Crystal	Symmetry	Case	Functional	Remark	Substitutional energy [eV]
stannite-type Cu2ZnGeSe4	-	Zn-site Sn (Sn_Zn), substitution level 1/4	DFT (PBEsol)	-	1.49
PtPdAl	Pnma, #62	Al-site Zn (Zn_Al), substitution level 1/8	PET-OMat-S (machine-learned potential)	-	1.19
LuPdSn	P31m, #157	Lu-site Hf (Hf_Lu), substitution level 1/9	DFT-LDA	doubtful: it includes the strain energy of another functional's geometry	0.82
Sc2AlN3	Pmmn, #59	Sc-site Ga (Ga_Sc) (site 2 of 2), substitution level 1/16	DFT (r2SCAN)	-	4.08
Ba2IrGaN	P4/mmm, #123	Ba-site Cs (Cs_Ba), substitution level 1/12	rMS-RPBEl	doubtful: it includes the strain energy of another functional's geometry	2.00
In4NPAs2	Pm	Cd substituting for In (site 1 of 4), 1 in 16	r2SCAN+SOC	doubtful: it includes the strain energy of another functional's geometry	1.00
FePtNi2	P4/mmm, #123	Ni-site Pd (Pd_Ni), substitution level 1/16	DFT (r2SCAN)	doubtful: it includes the strain energy of another functional's geometry	0.23
Hf2Ti2BiSb	I4mm, #107	Sb-site In (In_Sb), substitution level 1/5	DFT (PBEsol)	-	1.21
HInO2	P213, #198	In-site Cd (Cd_In), substitution level 1/8	DFT-LDA	doubtful: it includes the strain energy of another functional's geometry	3.22
Ga8TeSe3S4	Pm, #6	S-site Br (Br_S) (site 1 of 4), substitution level 1/8	DFT-LDA	doubtful: it includes the strain energy of another functional's geometry	0.91
HfTaAg	P4/nmm, #129	Ta-site Zr (Zr_Ta), substitution level 1/8	DFT (PBEsol)	-	0.22
B2 NiMn	Pm-3m	Hf substituting for Ni, 1 in 16	DFT (r2SCAN)	-	1.65
TaSi2	P3112	Nb substituting for Si, 1 in 18	DFT (PBEsol)	-	2.14
Sr2Ru2As2N	C2/m, #12	As-site Ge (Ge_As), substitution level 1/8	rev-vdW-DF2	doubtful: it includes the strain energy of another functional's geometry	0.41
Sc2S3	Fddd, #70	Sc-site Sn (Sn_Sc) (site 2 of 2), substitution level 1/16	r2SCAN+SOC	doubtful: it includes the strain energy of another functional's geometry	5.07
Hg3Zn5S4Te4	Pm, #6	Te-site Cl (Cl_Te) (site 4 of 4), substitution level 1/8	PET-OMAD-S (machine-learned potential)	-	-0.42